Simulation summary

Crystal  Symmetry  Case  Theory  Frequency of the lowest Γ-point optical mode (negative values denote imaginary frequencies) [cm^-1]  Average ε∞  Static refractive index n(0) averaged over directions
WSSe  P-6m2  at 4.5 GPa  PBE+D3(BJ)  26.88  13.48  3.672